r²SCAN+rVV10 predicts that the etch step *Co + *Cl → CoCl(g) (the Co is an adatom, and takes Cl from the terrace) on Cl-covered Co(0001) (1.2 Cl atoms per nm² on the terrace) (surface area of 0.84 nm² per cell) has a Bader charge on the reacting Cl atom in the transition state of -0.60 e.

r²SCAN+rVV10 gives the etch step *NiCl + *Cl → NiCl2(g) (the Ni is an adatom, and takes Cl from the terrace) on NiAl(110) surface carrying 6.5 Cl atoms per nm² on its terrace (surface area of 0.92 nm² per cell) a Bader charge on the reacting Cl atom in the transition state of -0.76 e.